Task: estimate the AM05 result for tetragonal Zn4CuSi in P4/mmm.
Answer: volume 15.6 Å³/atom

Q: What does vdW-DF give for rhombohedral ordered Cs0.5K0.5H in R3m?
A: The volume is 28.8 Å³/atom.

Task: estimate the rVV10 result for monoclinic Sn2PtS4Se2 in C2/m (biaxially strained by -1% in the (100) plane).
Answer: volume 23.2 Å³/atom

Q: What does SevenNet-l3i5 (machine-learned potential) give for MgSc3O in Pm-3m?
A: The volume is 18.0 Å³/atom.

Q: What does r2SCAN+rVV10 give for hexagonal MgGeO2 in P63mc?
A: The volume is 13.7 Å³/atom.

Q: What does PBEsol give for Zn3Ga2 in P-3m1?
A: The volume is 17.1 Å³/atom.

Q: What does vdW-DF3-opt2 give for β-Al2TiO5 (+1% strain applied along the [001] axis)?
A: The volume is 10.4 Å³/atom.

Task: estimate the LDA result for hexagonal ordered Ta0.8Nb0.2N in P-6m2.
Answer: volume 10.5 Å³/atom